First-principles data

crystal; space group; case; method; lattice parameter along the a axis [Å]; lattice constant b [Å]; c lattice constant [Å]; mean distance between the dopant and its 4 nearest neighbours [Å]; volumetric strain based on volume per atom [%]
GeSi₅; No. 5; P(Ge), 1 out of 8; DFT (r2SCAN); 12.22; 5.443; 7.741; 2.344; -0.776